| Compound | Theory | Remark | Result |
|---|---|---|---|
| Sc transport along the (10-11)/[1-210] symmetric tilt grain boundary in hexagonal close-packed Ru | DFT (PBEsol) | the same calculation in r2SCAN missed its lab check | activation energy for diffusion along [1-210] (including any defect formation energy) 3.84 eV; activation energy for diffusion along [10-1-2] (including any defect formation energy) 4.74 eV; activation energy difference relative to bulk diffusion, along the easiest direction -1.24 eV; Q$_{gb}$,min − Q$_{bulk}$ + E$_{seg}$ -1.73 eV |
| Zr diffusion along the Σ9 (221)[1-10] symmetric tilt grain boundary in fcc Cu | DFT (r2SCAN) | this method missed its lab check; may depend on the cell's width | activation energy for diffusion along [11-4] (including any defect formation energy) 1.89 eV; activation energy difference relative to bulk diffusion, along the easiest direction -0.64 eV; Q$_{gb}$,min − Q$_{bulk}$ + E$_{seg}$ -1.59 eV |
| Si diffusion along the Σ5 (210)[001] symmetric tilt grain boundary in bcc Mo | RPBE | the same calculation in r2SCAN missed its lab check; may depend on the cell's width | activation energy for diffusion along [1-20] (including any defect formation energy) 3.59 eV; activation energy difference relative to bulk diffusion, along the easiest direction -1.18 eV; Q$_{gb}$,min − Q$_{bulk}$ + E$_{seg}$ -2.52 eV |
| lattice diffusion of As in fcc Rh | RPBE | the same calculation in r2SCAN missed its lab check | activation energy for diffusion (including any defect formation energy) 2.55 eV |